- amorphous SiO2 film surface with an areal OH density of 4.1/nm², reaction Ru(PhEt)(Et-chd) → Ru(PhEt)* + Et-chd (Ru(PhEt)(Et-chd) = (1-ethyl-1,4-cyclohexadiene)(ethylbenzene)ruthenium) at a full inhibitor layer of (dimethylamino)trimethylsilane (bound by SiMe3(NMe2) + H* → SiC3H9* + C2H7N; 2.8 per nm²), 1.45 nm² cell, gas at 10 Pa: transition-state theory on HSE06-D3(BJ)//r2SCAN+rVV10 (remark: not checked against measurements; a higher saddle may lie on the way; crowded by its periodic images; from a constrained structure, not a true saddle; one patch of a glass that a learned potential made; the constraint may raise the top; the slab has a lower form; the top is only rough; with estimated vibrations) Arrhenius activation energy of the reaction from the adsorbed state at 250 °C 3.94 eV, log10[k(250 °C)/s⁻¹] for the adsorbed precursor state reacting -24.8